Calculated properties

- BaI6Sr2 [R-3m, no. 166]: r²SCAN+rVV10 lowest optical phonon frequency at Γ (imaginary shown as negative) 15.21 cm⁻¹
- AgPdY2 [P4/mmm, no. 123]: DFT (LDA) (remark: without LO-TO splitting) highest phonon wavenumber at q = 0 (without LO–TO splitting) 180 cm⁻¹